Simulation summary

α-cristobalite SiO2(101) with 4.9 single silanols per nm², recoil ejection of Si(OH) from the surface, kick along the outward normal to the group Si(OH) as a whole, which has 3 Si-O bonds to the surface and whose Si lies 1.59 Å below the highest atom, 1.63 nm² cell at 0 K, one trajectory after a recoil of 25.19 eV | r2SCAN molecular dynamics | kinetic energy of Si(OH) along the surface normal at t = 58.25 fs 3.37 eV | kinetic energy of Si(OH) along the surface normal at t = 71.58 fs 2.85 eV | kinetic energy of Si(OH) along the surface normal at t = 86.33 fs 2.47 eV
β-Si3N4(0001) with 6.0 OH and 6.0 NH per nm², recoil ejection of Si(OH) from the surface, kick along the outward normal to the group Si(OH) as a whole, which has 3 Si-N bonds to the surface and whose Si lies 1.31 Å below the highest atom, 1.50 nm² cell at 0 K, one trajectory after a recoil of 22.09 eV | r2SCAN molecular dynamics | kinetic energy of Si(OH) along the surface normal at t = 5.58 fs 19.72 eV | kinetic energy of Si(OH) along the surface normal at t = 11.2 fs 15.58 eV | kinetic energy of Si(OH) along the surface normal at t = 17.85 fs 11.10 eV | kinetic energy of Si(OH) along the surface normal at t = 26.11 fs 7.51 eV | kinetic energy of Si(OH) along the surface normal at t = 35.83 fs 5.31 eV | kinetic energy of Si(OH) along the surface normal at t = 47.36 fs 4.04 eV